Compound & Symmetry & Case & Theory & Remark & Lowest vibrational frequency of a small supercell strained 15% in tension (rigid translations removed, imaginary shown as negative) [THz] \\
\hline
copper & Fm$\bar{3}$m & in uniaxial strain normal to (100), lateral lattice held & r²SCAN & past the first instability in r2SCAN & 1.70 \\